First-principles data

r2SCAN+rVV10 run on a-HfO2 with a surface OH coverage of 6.7 per nm², bis(ethylcyclopentadienyl)ruthenium adsorbed, 1.19 nm² of surface per supercell (remark: crowded by its periodic images; one patch of a glass that a learned potential made) finished: closest H···Hf contact, H of the molecule to Hf of the surface = 2.99 Å, net QTAIM (Bader) charge of the adsorbed species = 0.01 e